When Y₄RhPt₆Ge₆ (Im3̄m) is calculated with revTPSS, the net magnetic moment is 0.00 μB per atom.
We ran r2SCAN+rVV10 on Bi2NiSiS6 (P21/c) and found that its density is 5.26 g/cm³, its energy above competing phases is 41 meV/atom and its cohesive energy is 3.85 eV/atom.